Computed values

| compound | space group | system | method | result |
|---|---|---|---|---|
| Tl4OBr2 | C2/m | - | r²SCAN+rVV10 | cell volume per atom 28.2 Å³ per atom |
| Ni2CrO5 | I41/amd | element: Ni | PBEsol+U+V (U and V by linear response) | E$_{g}$ (PBEsol+U+V) 1.54 eV |